trigonal intermetallic Sc$_3$Mg$_2$Os (10$\bar{1}$1) [P$\bar{3}$m1] by DFT (r2SCAN) -> γ$_{surf}$ 1.24 J/m2
wurtzite ZnSe [P63mc], Li on Zn's site by a hydrogen-like model (on r2SCAN's band mass) (remark: a hydrogen-like estimate) -> trap depth of the deepest defect level, relative to the nearest band edge 0.11 eV, acceptor level above the VBM 0.11 eV